Simulation summary

Q: What does PET-OMAD-S (machine-learned potential) give for ordered HgS0.5Se0.5 (R3m, no. 160) (in the Cd2SSe lattice)?
A: The C44 is 10.08 GPa, the Poisson's ratio νH in the Hill approximation is 0.403, the longitudinal sound speed in the polycrystalline material is 3.081 km/s, the polycrystalline transverse sound velocity is 1.241 km/s and the ΘD (elastic) is 140.6 K.

Task: estimate the rev-vdW-DF2 result for CoCl2 (cobalt chloride) (P-3m1, no. 164).
Answer: C44 6.95 GPa, maximum spin magnetic moment on a single atom 2.478 μ_B and Poisson's ratio νH in the Hill approximation 0.316
Experimentally, CoCl2 (rhombohedral, R-3m) has an ordered moment of 3.1 μB (for Co, neutron diffraction).

Task: estimate the SevenNet-l3i5 (machine-learned potential) result for Zn2HfGeO6 (R3).
Answer: C44 80.18 GPa

Task: estimate the PET-MAD-S 1.6 (machine-learned potential) result for Li2GeMoSe6 (R-3, no. 148).
Answer: C44 15.37 GPa, Poisson's ratio νH in the Hill approximation 0.316, longitudinal sound speed in the polycrystalline material 3.708 km/s, polycrystalline transverse sound velocity 1.925 km/s and ΘD (elastic) 235.4 K

Task: estimate the MACE-MPA-0 (machine-learned potential) result for MnFePtNi (P4mm).
Answer: C44 115.4 GPa

Q: What does DFT (PBEsol) give for Ga2PSb (P-4m2)?
A: The C44 is 47.63 GPa, the Poisson's ratio νH in the Hill approximation is 0.249, the empirically estimated Vickers hardness is 5.872 GPa, the longitudinal sound speed in the polycrystalline material is 4.809 km/s, the polycrystalline transverse sound velocity is 2.778 km/s and the ΘD (elastic) is 318.0 K.

Q: What does PBE+D3(BJ) give for WMoS2Te2 (P-6m2) (remark: doubtful)?
A: The C44 is 27.89 GPa and the Poisson's ratio νH in the Hill approximation is 0.291.

Q: What does MACE-MPA-0+D3(BJ) (machine-learned potential) give for PbAl2HfO6 (P4/mmm, no. 123)?
A: The C44 is 122.9 GPa, the Poisson's ratio νH in the Hill approximation is 0.243, the longitudinal sound speed in the polycrystalline material is 6.131 km/s, the polycrystalline transverse sound velocity is 3.574 km/s and the ΘD (elastic) is 542.5 K.

Task: estimate the SevenNet-l3i5 (machine-learned potential) result for AuCoIn (P63/mmc, no. 194).
Answer: C44 1.78 GPa

Q: What does PET-OMAD-S (machine-learned potential) give for VWMo2Si8 (I-4m2, no. 119)?
A: The C44 is 165.8 GPa.

Q: What does PET-OMat-S (machine-learned potential) give for ScVAs2 (R-3m, no. 166)?
A: The C44 is 73.92 GPa, the Poisson's ratio νH in the Hill approximation is 0.293, the longitudinal sound speed in the polycrystalline material is 5.163 km/s, the polycrystalline transverse sound velocity is 2.793 km/s and the ΘD (elastic) is 352.9 K.

Q: What does PET-OMAD-S (machine-learned potential) give for In4Ga3Sb7 (R3m, no. 160) (R3m ordering, 29% unlike pairs)?
A: The C44 is 20.16 GPa.